{"compound": "YPt2Ge3", "space_group": "No. 12", "method": "DFT-r2SCAN", "mean Bader basin volume (Y) [Å³]": 14.5, "mean Bader basin volume (Pt) [Å³]": 22.7, "mean Bader basin volume (Ge) [Å³]": 16.5}
{"compound": "ZrNiIr", "space_group": "No. 194", "method": "DFT-r2SCAN", "mean Bader charge (Zr) [e]": 1.73, "mean Bader charge (Ni) [e]": -0.50, "mean Bader charge (Ir) [e]": -1.23}
{"compound": "V4Al3", "space_group": "I4/mmm", "method": "DFT-r2SCAN", "unscreened plasma energy of free electrons [eV]": 3.94, "least unscreened plasma energy over polarisations [eV]": 1.95, "lowest plasmon [eV]": 18.14, "sunlight absorbed by an opaque piece [%]": 44, "daylight through a 10 nm film [%]": 22, "width of hyperbolic range [eV]": 0.00}
{"compound": "LaMoO4F", "space_group": "No. 12", "method": "DFT-r2SCAN", "elastic constant (C11) [GPa]": 94.3, "elastic constant (C12) [GPa]": 29.3, "elastic constant (C13) [GPa]": 61.0, "elastic constant (C22) [GPa]": 133, "elastic constant (C23) [GPa]": 26.8, "elastic constant (C33) [GPa]": 112}
{"compound": "Li2SrCu2As2", "space_group": "No. 166", "method": "DFT-r2SCAN", "interband ε2 (0.5 eV)": 1.2, "interband ε2 (0.75 eV)": 0.07, "interband ε2 (1 eV)": 0.15, "interband ε2 (1.25 eV)": 0.45, "interband ε2 (1.5 eV)": 3.1, "interband ε2 (2 eV)": 11}
{"compound": "Hf3Rh4", "space_group": "No. 148", "method": "DFT-r2SCAN", "mean Bader charge (Hf) [e]": 1.69, "mean Bader charge (Rh) [e]": -1.27}
{"compound": "ScCu3Ge2", "space_group": "No. 12", "method": "DFT-r2SCAN", "calculated band gap [eV]": 0.00}
{"compound": "C2H10Cl2N2", "space_group": "No. 14", "method": "r²SCAN+rVV10", "nearest neighbours (H–N) [Å]": 1.04, "nearest neighbours (C–H) [Å]": 1.09, "nearest neighbours (H–Cl) [Å]": 2.11}
{"compound": "Cs3Pb2SnCl9", "space_group": "P-3m1", "method": "r²SCAN+rVV10", "band centre from the valence band top (filled shells, Sn 5s) [eV]": -5.40, "electrons per atom (filled shells, Sn 5p)": 1.4, "electrons per atom (filled shells, Cl 3p)": 5.6, "band centre from the valence band top (filled shells, Cl 3p) [eV]": -3.61}
{"compound": "C14H10Cl4Fe2N8", "space_group": "No. 14", "method": "r²SCAN+rVV10 shifted to the HSE06 gap", "refractive index at long wavelengths": 1.86, "electronic permittivity": 3.47, "refractive index at 589 nm": 1.92, "birefringence at long wavelengths": 0.383, "birefringence at 589 nm": 0.428, "Abbe number": 16}
{"compound": "Sc7SiS5", "space_group": "No. 63", "method": "DFT-r2SCAN", "field gradient Vzz (Si) [×10²¹ V/m²]": 2.23, "field gradient's asymmetry (Si)": 0.83}
{"compound": "NaCrHf2F11", "space_group": "P-1", "method": "r²SCAN+U shifted to the HSE06 gap", "onset of direct absorption at 1 per μm [eV]": 4.30, "calculated onset above band gap [eV]": 0.02, "onset of direct absorption at 10 per μm [eV]": 10.12, "direct absorption at 589 nm [per μm]": 0.00, "efficiency of an ideal solar cell 0.5 μm thick by direct absorption [%]": 0.0}
{"compound": "Fe2Pd6Cu", "space_group": "Fmmm", "method": "DFT-r2SCAN", "mean Bader basin volume (Fe) [Å³]": 10.2, "mean Bader basin volume (Pd) [Å³]": 15.9, "mean Bader basin volume (Cu) [Å³]": 11.0}
{"compound": "Fr3TeF8", "space_group": "No. 121", "method": "DFT-r2SCAN", "largest spin moment within a sphere [μB]": 0.17}
{"compound": "RbPaCl6", "space_group": "R-3m", "method": "DFT-HSE06", "calculated least direct gap [eV]": 3.97, "calculated band gap with spin-orbit coupling [eV]": 3.76, "calculated least direct gap with spin-orbit coupling [eV]": 3.76}
{"compound": "ScRhIrZn", "space_group": "F-43m", "method": "DFT-r2SCAN", "states at the Fermi level per eV per atom of its element (Sc 3d)": 0.37, "states at the Fermi level per eV per atom of its element (Rh 4d)": 0.42, "states at the Fermi level per eV per atom of its element (Ir 5d)": 0.41, "states at the Fermi level per eV per atom of its element (Zn 3d)": 0.012}
{"compound": "TlLaSiSe4", "space_group": "No. 4", "method": "r²SCAN+rVV10", "electrons per atom (filled shells, Si 3p)": 2.3, "electrons per atom (filled shells, Se 4p)": 4.5, "band centre from the valence band top (filled shells, Se 4p) [eV]": -1.82}
{"compound": "C16H13BrO2S", "space_group": "No. 2", "method": "r²SCAN + SOC", "valence spin splitting [meV]": 0.00, "valence spin splitting coefficient α [eV Å]": 0.00, "conduction spin splitting [meV]": 0.00, "conduction spin splitting coefficient α [eV Å]": 0.00}
{"compound": "Cs3Na2HgF9", "space_group": "No. 164", "method": "DFT-HSE06", "calculated band gap [eV]": 0.40}
{"compound": "HfPt2Zn", "space_group": "No. 225", "method": "DFT-r2SCAN", "states at Fermi level with spin-orbit coupling [per eV per atom]": 0.44, "cohesive energy with spin-orbit coupling [eV/atom]": 5.35}
{"compound": "NiCuIn3", "space_group": "No. 74", "method": "DFT-r2SCAN", "volume [Å³/atom]": 18.4}
{"compound": "K4Eu2UGe4O16", "space_group": "P-1", "method": "DFT-r2SCAN", "mean Bader charge (K) [e]": 0.87, "mean Bader charge (Eu) [e]": 2.17, "mean Bader charge (U) [e]": 3.04, "mean Bader charge (Ge) [e]": 2.43, "mean Bader charge (O) [e]": -1.29}
{"compound": "Cs2CaMgAs2", "space_group": "No. 115", "method": "r²SCAN+rVV10 shifted to the HSE06 gap", "calculated onset above band gap [eV]": 0.26, "onset of direct absorption at 10 per μm [eV]": 2.82, "direct absorption at 589 nm [per μm]": 0.58, "efficiency of an ideal solar cell 0.5 μm thick by direct absorption [%]": 16.4}
{"compound": "SbXeF7", "space_group": "No. 14", "method": "r²SCAN+rVV10 shifted to the HSE06 gap", "refractive index at long wavelengths": 1.54, "electronic permittivity": 2.38, "refractive index at 589 nm": 1.56, "birefringence at long wavelengths": 0.198, "birefringence at 589 nm": 0.215, "Abbe number": 43}